Calculated properties

Within r2SCAN on HSE06 geometries, a C(O)-Liᵢ pair in quartz (silica) (space group P3₂21, #154) (charge 0, spin 1/2, about C1 symmetry, nucleus: O with 2 Si at 1.61 to 1.62 Å, 2.8 Å from the atom with the most spin) (remark: in a test radical the isotropic part was over 25% off the all-electron value) is found to have an isotropic ¹⁷O hyperfine coupling a of -4.53 MHz and an axial ¹⁷O hyperfine coupling b (A∥ = a + 2b) of -5.55 MHz.
Within one-shot HSE06 on r2SCAN+rVV10 orbitals and geometries, a freestanding (110)-oriented rutile TiO₂ (P42/mnm) film 6 cation layers thick (2×1, no adsorbates, 2 Sm_Ti + 1 V_O / 38 Å², dopants in the outermost cation layer) (remark: not checked against measurements; includes a lasting rearrangement of the host; one-shot gaps come out too wide in this compound; the k-mesh can miss a band edge; 4f levels left out) is found to have an electron affinity (face near the dopants) of 4.01 eV, an electron affinity (far face) of 4.40 eV and a computed band gap (counting any surface states) of 3.9 eV.
The ligand transfer F* + SiHCl(CH3)2 → Cl* + SiHF(CH3)2, which hands Cl to a top Al atom (originally bonded to 2 O and 2 F) on fluorinated α-Al2O3(0001), with 10.2 F per nm² (1.37 nm² cell) was studied in RPBE//r2SCAN+rVV10 (remark: not checked against measurements; the starting site has a lower form), where its energy of the most strongly bound state found (relative to the separated reactants) equals -0.23 eV and its reaction energy (from the most strongly bound state found to the separated products) equals 0.16 eV.
Within harmonic transition-state theory on optB88-vdW//rev-vdW-DF2, the Cl-loss step SiCl₂* → SiCl* + Cl* on the ScSi(010) slab (Sc/Si-terminated, bulk cell edges c < a < b) (remark: the same calculation in rev-vdW-DF2 missed its lab check on barriers; a bond is so stretched that an adsorbate may be little more than its pieces; the saddle is mainly another motion than the bond's breaking) is found to have a log10 of the backward rate constant in s⁻¹ (300 °C, per site at unit coverages) of 1.8.
a single Zn adatom at a close-packed step of Ni(100) was studied in RPBE (remark: the same calculation in r2SCAN+rVV10 missed its lab check on barriers), where its hopping barrier on the upper terrace equals 0.376 eV, its hopping barrier along the step's foot equals 0.260 eV, its barrier for descending the step by a hop, from its upper edge equals 0.469 eV, its Ehrlich-Schwoebel barrier by a hop (descent saddle less terrace saddle) equals 0.129 eV, its barrier for descending the step by exchange, from its upper edge equals 0.897 eV and its Ehrlich-Schwoebel barrier by exchange (descent saddle less terrace saddle) equals 0.557 eV.
The etch step (*N)2(*NH)SiF + HF(g) + NH3(g) → (*N)2SiF2···*NH2 + NH3(g) (HF adding across the Si-N back bond (to *NH), with NH3 as the proton's relay) on β-Si₃N₄(0001) with an OH coverage of 6.0 nm⁻² and a NH coverage of 6.0 nm⁻² (1.50 nm^2 surface supercell) was studied in r2SCAN+rVV10 (remark: not checked against measurements; the surface is metastable, as it has a lower form), where its reaction energy (from the separated reactants to the separated products) equals 0.19 eV, its reaction energy (from the separated reactants to the adsorbed products, before desorption) equals -0.69 eV and its desorption energy of the gaseous product equals 0.88 eV.
Within DD-PBE0 on HSE06 geometries, a Lu(Hf)-Sn(Hf) pair in m-hafnium oxide (charge +1, spin 1, about C1 symmetry, nucleus: Lu with 7 O at 2.19 to 2.38 Å, part of the defect, 2.23 Å from the atom with the most spin) (remark: the isotropic part lacks core polarization) is found to have an isotropic ¹⁷⁵Lu hyperfine coupling a of 5.59 MHz and an axial ¹⁷⁵Lu hyperfine coupling b (A∥ = a + 2b) of 7.04 MHz.
Within DD-PBE0 on HSE06 geometries, Pt on Sn's site in rutile SnO2 (space group P42/mnm) (charge +1, spin 1/2, about D2h symmetry) is found to have a net spin on all the O atoms of 0.56 electrons, a net spin on all the Pt atoms of 0.45 electrons and a net spin on all the Sn atoms of -0.01 electrons.
Within rev-vdW-DF2 on r2SCAN+rVV10 geometries, one He atom in borosilicate glass with four B to 15 Si (modelled as Si30B8O72) (at one cell's lowest site, centred 3.09 Å from the nearest atom of the undisturbed glass, closest contact He to O 3.10 Å) (remark: not checked against measurements; the glass is a bond-switching model) is found to have a solution energy (from the free gas, negative if bound) of -0.06 eV.
O diffusion along the coincidence interface of Ir(111) with O-terminated α-quartz SiO2(0001) (13:4 lattice match, 13.9° rotation, strains of -0.4% and -0.4% in SiO₂) was studied in RPBE (remark: the same calculation in r2SCAN missed its lab check; an idealized interface; metastable, as the host can rebuild around the defect), where its energy of the interstitial O above the most stable state of O there equals 0.19 eV.
A Zn atom (bonded to 4 O; 3.76 Å from the defect) at an O vacancy holding one H (charge +1; as H on metal; the missing O was bonded to 2 Ga and 2 Zn; nearest metals Zn at 1.8 Å, Ga at 1.9 Å, Ga at 2.4 Å, Zn at 2.4 Å and Ga at 3.5 Å) in amorphous indium gallium zinc oxide with an atomic ratio of In:Ga:Zn = 1:3:6 was studied in r2SCAN (remark: such values missed their lab check; a learned potential made the glass), where its quadrupole coupling C_Q of ⁶⁷Zn equals -26.6 MHz and its field-gradient asymmetry η equals 0.74.
A Hf(La)-N(O) pair in A-type lanthanum oxide (charge +3, at a 4-fold site of O, C1 symmetry, local vibrational mode: the only one found about its light atoms, mainly a stretch of O-N) was studied in PBEsol at r2SCAN's lattice (remark: its lab check passed, but had no case like this), where its harmonic wavenumber equals 1079 cm-1.
AlN (P63mc) with C on 6.25% of the Al sites (3.0×10²¹ cm⁻³) (periodic array of neutral dopants, at the undoped r2SCAN lattice, site symmetry m, no spin-orbit coupling) was studied in r2SCAN (remark: not checked against measurements), where its computed mean energy of the minority-spin impurity band in the gap (above the valence band edge) equals 0.63 eV, its computed bottom of the minority-spin impurity band in the gap (above the valence band edge) equals 0.32 eV, its computed top of the minority-spin impurity band in the gap (above the valence band edge) equals 0.78 eV, its filling of the minority-spin impurity band in the gap equals 100 %, its share on C of the minority-spin impurity band in the gap equals 2 % and its share on C's neighbors of the minority-spin impurity band in the gap equals 68 %.
Within PBEsol on HSE06 geometries, Pt on Hf's site in HfZrO4 (space group Pc) (polar orthorhombic phase, Hf and Zr in alternate (001) planes, charge +1, spin 1/2, about C1 symmetry, nucleus: O with 1 Pt at 1.97 Å and 2 Zr at 2.06 to 2.22 Å, 2.91 Å from the atom with the most spin) is found to have an isotropic ¹⁷O hyperfine coupling a of -6.63 MHz, an axial ¹⁷O hyperfine coupling b (A∥ = a + 2b) of -8.50 MHz, a quadrupole coupling eQVzz/h of ¹⁷O of -7.58 MHz and a net spin on the atom (in its Voronoi cell) of 0.050 electrons.
Within HISS, DB_Si (Si2O back-bond configuration) with added S near the HfO₂/Si(001) interface (depth 0.5 Å in the Si, upper (001) face against HfO₂, interface 1) (remark: one site in one model; a metastable level in HSE06; a lower structure may be missing; the passivant also bonds to other atoms; the same calculation in HSE06 missed its lab check) is found to have a transition level above valence band of Si (0/-1) of 0.31 eV.
Within r2SCAN, a Zn atom (bonded to 4 O; 3.99 Å from the defect) at an O vacancy holding two H (charge +2; as one H on metal and a hydroxyl; the missing O was bonded to 1 Ga and 3 Zn; nearest metals Ga at 1.7 Å, Zn at 2.3 Å, Zn at 2.8 Å, Zn at 3.0 Å and Zn at 3.4 Å) in amorphous Ga-Zn oxide (Ga:Zn = 1:2) (remark: not checked against measurements; a learned potential made the glass; without the cell's charged background, about 0.2 eV higher per unit of positive charge; with the core hole its sign may differ) is found to have an initial-state Zn 1s binding-energy shift (relative to its element's mean in the defect-free film) of -0.07 eV and an initial-state Zn 1s binding-energy shift (relative to the same atom without the defect) of 0.03 eV.
CH₂ adsorbed on the Si-terminated (111) face of NiSi₂ after preadsorption of 5.2 CH₃ species per nm² (cell cross-section 1.15 nm^2) was studied in optB88-vdW//rev-vdW-DF2 (remark: the same calculation in rev-vdW-DF2 missed its lab check on clean surfaces), where its formation energy (against CH4(g) and H2(g)) equals 1.12 eV and its change in adsorption energy from the clean surface (positive if weaker) equals 0.07 eV.
Within HISS, P on C's site next to interstitial H in 4H-SiC (space group P63mc) (on the hexagonal site of C, net spin 0 μB at charge +2 and 1 μB at charge +1, in a metastable form at charge +2) (remark: one charge is never the lowest (negative U); the pair isn't bound at some charges; one vibration describes it poorly; from an extrapolated curve; such values missed their lab check) is found to have a Huang Rhys factor (charge +1, from the geometry of charge +2) of 40.
Within HSE06, vanadium at the gallium position in β-gallium oxide (space group C2/m, #12) (6-fold O-coordinated Ga site, mean distance 2.00 Å, total magnetic moment 1 μB for q = +1 and 2 μB for q = 0) (remark: such values missed their lab check) is found to have an emission width at 0 K (electron capture at charge +1) of 0.60 eV.
Within optB88-vdW//rev-vdW-DF2, the reaction HCHO* → HCO* + H* on Mo(110) precovered with 6.2 Br per nm² (1.12 nm² cell) (remark: the same calculation in rev-vdW-DF2 missed its lab check on clean surfaces' barriers) is found to have an activation barrier from the adsorbed reactant of 0.36 eV, a reverse activation barrier from the separately adsorbed products of 0.97 eV and an energy of the transition state less that on the clean surface, both relative to the gas of 0.56 eV.
A Hf(Al)-Y(Al) pair in aluminum nitride (charge -1, spin 1, about Cs symmetry, nucleus: Hf with 5 N at 2.08 to 2.85 Å, part of the defect and with the most spin) was studied in r2SCAN on HSE06 geometries (remark: hardly checked against measurements for such a metal; the orbital term is left out, and may be large; the isotropic part lacks core polarization), where its isotropic ¹⁷⁷Hf hyperfine coupling a equals 70.5 MHz and its axial ¹⁷⁷Hf hyperfine coupling b (A∥ = a + 2b) equals -7.49 MHz.
An O vacancy with one H 2.5 Å away (charge 0; as H on metal; the missing O was bonded to 1 In, 1 Ga and 1 Zn; the metals nearest to the vacant site are In at 2.0 Å, Zn at 2.2 Å, In at 2.6 Å, Ga at 3.1 Å and Zn at 3.1 Å) in a-InGaZnO₄ at a low density of 5.24 g/cm³ was studied in LAK on r2SCAN geometries (remark: not checked against measurements; a learned potential made the glass; this form is never the stable one in HSE06), where its standard deviation of the whole ESR pattern from In, Ga and H hyperfine splittings equals 442.2 mT, its standard deviation of the whole ESR pattern from In, Ga and H hyperfine splittings (without the nucleus that adds most) equals 6.1 mT and its participation ratio of the spin (as a share of a cell of about 170 atoms) equals 0.031.
a supported Zn_6 cluster on θ-TaN(0001) terminated by a complete NH layer at the next N positions (lowest-lying isomer found, unreacted with the support) was studied in PBEsol (remark: the same calculation in r2SCAN+rVV10 missed its lab check; an idealized termination), where its binding energy per atom against isolated adatoms (positive if bound) equals 0.56 eV, its energy per atom relative to the bulk metal equals 0.90 eV and its binding energy per atom against free atoms (positive if bound) equals 0.68 eV.
the reaction Co(iPr-amd)2* → Co(CH3CH(CH2)NC(CH3)NCH(CH3)CH3)(iPr-amd)* + H* on Co/Si-terminated CoSi(100) precovered with 0.6 iPr-amd per nm² (1.56 nm² cell, iPr-amd: N,N'-diisopropylacetamidinate) was studied in RPBE//rev-vdW-DF2 (remark: the barrier may be far too high, as the path may not begin at the reactant's lowest pose; the clean surface was searched harder than the layer; may be bound too weakly, as this method favours another spin; it binds differently on the clean surface), where its energy of the transition state less that on the clean surface, both relative to the gas equals 3.53 eV.